Calculated properties

Compound; System; Functional; Remark; Isotropic ⁹¹Zr HFCC [MHz]
monoclinic O₂Zr; point defect Li_Zr, charge -2, spin 1/2, about C1 symmetry, nucleus: Zr with 7 O at 2.05 to 2.27 Å, 4.77 Å from the atom with the most spin; r2SCAN on HSE06 geometries; "this charge is never the stable one; the isotropic part is numerically unsure by about 3 MHz; the isotropic part lacks core polarization; in a test radical the isotropic part was over 25% off the all-electron value"; -1.31